crystal, space group, method, result
Ca3AgAl3Si2, P-62m, DFT (r2SCAN), bare Drude plasma energy 2.29 eV; lowest bare plasma energy over all polarisations 2.13 eV; energy of the lowest-lying plasmon 13.91 eV; percentage of solar radiation absorbed by an opaque slab 45 %; T_lum (film thickness 10 nm) 16 %; hyperbolic spectral bandwidth Δ(ħω) 0.00 eV
SmCrGe3, P63/mmc, DFT (r2SCAN), maximum atomic-sphere spin moment excluding 4f moments 2.65 μB; stabilization energy of the best altermagnetic state over the best competing magnetic state -80 meV per magnetic atom
KBiTiO4, P21/c, DFT (r2SCAN), K 3p orbital occupancy per atom 5.9; band center ε_3p − E_VBM of occupied K states -12.06 eV; Bi 6s orbital occupancy per atom 1.8; band center ε_6s − E_VBM of occupied Bi states -8.04 eV; Bi 6p orbital occupancy per atom 1.3; band center ε_6p − E_VBM of occupied Bi states -3.43 eV
SrMg14FeO16, Pmmm, r²SCAN+U, ΔE to next VB (same spin) 0.54 eV